DFT results

- amorphous InGaZnO4 of low density (4.75 g/cm³), O atom (bonded to 1 In, 1 Ga and 1 Zn; 3.83 Å from the defect) at interstitial H (charge +1; as a hydroxyl; nearest metals Ga at 2.4 Å, Zn at 2.6 Å, Ga at 3.2 Å, In at 3.2 Å and Ga at 3.4 Å): r2SCAN meta-GGA (remark: such values missed their lab check; a learned potential made the glass; includes a lasting rearrangement of the glass) ¹⁷O quadrupole coupling C_Q (eQV_zz/h) 5.11 MHz, η$_{Q}$ 0.22